Simulation summary

At the r2SCAN+rVV10 level, single aluminum adatom on suspended monolayer WS2 (1H polytype) without defects (remark: not checked against measurements) shows a barrier to cross the sheet from its landing position of 4.20 eV.

At the r2SCAN+rVV10 level, one Au atom on suspended single-layer 1H-WSe2 with a pair of neighbouring V_Se in the upper face (remark: not checked against measurements) shows an activation energy for passing through the sheet from above, starting from the landing site of 4.58 eV and a through-sheet diffusion barrier from below, starting at the landing site of 2.21 eV.